Calculated properties

GGA-PBEsol run on FeAgPd5Cu2 (space group Fmm2, No. 42) finished: ρ = 10.99 g/cm³, mean nearest-neighbour distance = 2.573 Å, lattice constant a = 3.933 Å, cell parameter along the b axis = 11.63 Å, unit cell dimension c = 10.87 Å, mean Pd–neighbor distance (12 nearest neighbors) = 2.718 Å
r²SCAN run on RhPd2In4 (space group I4/mmm, No. 139), neutral Pd-on-Rh antisite, 28-atom cell finished: mean outward relaxation of the nearest neighbours around the defect = 0.024 Å, displacement d_max of the most displaced host atom = 0.026 Å
r²SCAN run on MgYNi2Si2 (space group P-3m1, No. 164), (10-10) face, 13.9 Å film finished: E_surf = 2.08 J/m²
r²SCAN run on MgLa2Cu3Zn4 (space group P-4m2, No. 115), neutral Cu-on-Zn antisite (site 1 of 3), 40-atom cell finished: mean outward relaxation of the nearest neighbours around the defect = -0.008 Å, displacement d_max of the most displaced host atom = 0.038 Å
PBEsol+DMFT run on MnPd4Al5 (space group P4/mmm), (110) surface, 8.5 Å film finished: largest screened d-shell local moment in the paramagnetic phase = 2.982 Bohr magnetons, max. instantaneous d moment = 3.232 Bohr magnetons
PBEsol+DMFT run on TaTi3Pt2Al6 (space group P3m1, No. 156) finished: largest screened d-shell local moment in the paramagnetic phase = 0.500 Bohr magnetons, max. instantaneous d moment = 1.702 Bohr magnetons, quasi-particle mass in units of the bare band mass = 1.255
mBEEF run on Zr10Ga3Sb3 (space group P-62m, No. 189), neutral Ga monovacancy, 32-atom cell finished: DOS near EF (about ±0.4 eV) = 0.694 states/eV per atom
PET-OMAD-S (machine-learned potential) run on HfZr3N4 (space group P4/mmm) finished: G_VRH = 139.5 GPa, Young's modulus E in the Hill approximation = 353.0 GPa, elastic stiffness coefficient c11 = 427.1 GPa, elastic stiffness coefficient c12 = 223.2 GPa, elastic stiffness coefficient c13 = 101.3 GPa, elastic stiffness coefficient c33 = 552.8 GPa
HSEsol run on Y3PtPd2Sn3 (space group P-62m, No. 189), (10-10) face, 12.9 Å film finished: WF = 3.17 eV
GGA-PBEsol run on SnSi2N4 (space group Pm, No. 6) finished: average electron effective mass = 0.38 m₀
rev-vdW-DF2 run on SnTiNb2S8 (space group C2, No. 5), Ag replacing Sn, 1 in 4 (remark: doubtful: it includes the strain energy of another functional's geometry) finished: energy of substitution = 0.58 eV
GGA-PBEsol run on Ca2VN3 (space group Cmc21, No. 36), Mo replacing vanadium, 1 in 6 finished: calculated largest energy gap near the Fermi level = 1.772 eV, calculated E_gap (HOMO-LUMO) = 0.000 eV
MACE-MPA-0 (machine-learned potential) run on LaPtPdGa2 (space group Cmme, No. 67), Au replacing Pt, 1 in 6 (remark: doubtful) finished: energy of substitution = 0.86 eV
r²SCAN run on Co2NiCu (space group I-4m2), neutral Co vacancy (site 2 of 2), 32-atom cell finished: mean outward relaxation of the nearest neighbours around the defect = -0.028 Å, displacement d_max of the most displaced host atom = 0.049 Å
r²SCAN run on Hf4Fe4Ir2Rh2Al3In (space group Fmm2) finished: mean In–neighbor distance (8 nearest neighbors) = 2.738 Å
AM05 run on Rb2LiAlF6 (space group P-3m1, No. 164), In replacing Al, 1 in 6 (remark: doubtful: it includes the strain energy of another functional's geometry) finished: energy of substitution = 4.74 eV
HSE run on Ag2Cu3 (space group I4/mmm), (001) surface, 8.7 Å film (remark: doubtful: it includes the strain energy of another functional's geometry) finished: E_surf = 0.85 J/m²
DFT-LDA run on CaNi2P4 (space group Fddd, No. 70) finished: DOS near EF (about ±0.4 eV) = 0.391 states/eV per atom
BEEF-vdW run on Cu2BSe3 (space group Cmc21, No. 36), (100) face, 5.5 Å film finished: DOS near EF (about ±0.2 eV) = 0.697 states/eV per atom
DFT-LDA run on CaBiO2I (space group Cmcm) finished: average electron effective mass = 0.52 m₀
r²SCAN run on V4CuAgGa2 (space group Pm) finished: K0 = 152 GPa
r2SCAN+rVV10 run on Co2HfSi2 (space group I4/mmm, No. 139), Sb replacing Co, 1 in 10 finished: DOS near EF (about ±0.4 eV) = 0.505 states/eV per atom
TASK run on CaMnSb2 (space group P4/nmm, No. 129) (remark: not the ground state; doubtful) finished: DOS near EF (about ±0.4 eV) = 0.270 states/eV per atom
optPBE-vdW run on Ca2MgCu3Sn4 (space group C222, No. 21), Li replacing Ca, 1 in 6 finished: DOS near EF (about ±0.4 eV) = 0.384 states/eV per atom